KLuPo$_2$ (No. 194) by r2SCAN+rVV10 => size of the Lu NMR quadrupolar coupling C$_Q$ 68.8 MHz, max. NQR freq. (Lu) 14.7 MHz, V$_{zz}$(Po) -1.40 ×10²¹ V/m², polonium electric field gradient (EFG) asymmetry parameter 0.00
Zr$_2$SbAs (No. 194) by r²SCAN => size of the Sb NMR quadrupolar coupling C$_Q$ 50.5 MHz, max. NQR freq. (Sb) 15.1 MHz, V$_{zz}$(As) 1.70 ×10²¹ V/m², arsenic electric field gradient (EFG) asymmetry parameter 0.00, size of the As NMR quadrupolar coupling C$_Q$ 12.8 MHz, max. NQR freq. (As) 6.39 MHz
Zr$_4$MnCu (No. 124) by r²SCAN => size of the Mn NMR quadrupolar coupling C$_Q$ 9.73 MHz, max. NQR freq. (Mn) 2.92 MHz, V$_{zz}$(Cu) 1.49 ×10²¹ V/m², copper electric field gradient (EFG) asymmetry parameter 0.00, size of the Cu NMR quadrupolar coupling C$_Q$ 7.92 MHz, max. NQR freq. (Cu) 3.96 MHz
LiTiSn(PO$_4$)$_3$ (No. 161) by r²SCAN => size of the Ti NMR quadrupolar coupling C$_Q$ 2.54 MHz, max. NQR freq. (Ti) 0.544 MHz, V$_{zz}$(Sn) 1.11 ×10²¹ V/m², tin electric field gradient (EFG) asymmetry parameter 0.00, V$_{zz}$(P) 1.09 ×10²¹ V/m², phosphorus electric field gradient (EFG) asymmetry parameter 0.41
Cr$_2$ReO$_6$ (No. 136) by r2SCAN+U => size of the Re NMR quadrupolar coupling C$_Q$ 915 MHz, max. NQR freq. (Re) 261 MHz
Y$_3$Pd$_2$Zn (No. 123) by r²SCAN => size of the Zn NMR quadrupolar coupling C$_Q$ 5.45 MHz, max. NQR freq. (Zn) 1.63 MHz
Na$_3$InV$_2$O$_8$ (No. 12) by r²SCAN => size of the V NMR quadrupolar coupling C$_Q$ 1.32 MHz, max. NQR freq. (V) 0.282 MHz
VAuZn (No. 63) by r²SCAN => size of the Zn NMR quadrupolar coupling C$_Q$ 4.40 MHz, max. NQR freq. (Zn) 1.28 MHz
C$_{26}$H$_{26}$Br$_2$N$_4$O$_2$ (No. 2) by r2SCAN+rVV10 => size of the Br NMR quadrupolar coupling C$_Q$ 539 MHz, max. NQR freq. (Br) 271 MHz
Ba$_2$MgAu$_4$Ga$_3$ (No. 115) by r²SCAN => size of the Mg NMR quadrupolar coupling C$_Q$ 6.53 MHz, max. NQR freq. (Mg) 1.96 MHz
C18H15ClN2O2S (P-1) by r2SCAN+rVV10 => size of the Cl NMR quadrupolar coupling C$_Q$ 69.2 MHz, max. NQR freq. (Cl) 34.7 MHz
Cr2Ni6Pd (C2/m) by r²SCAN => size of the Pd NMR quadrupolar coupling C$_Q$ 101 MHz, max. NQR freq. (Pd) 30.0 MHz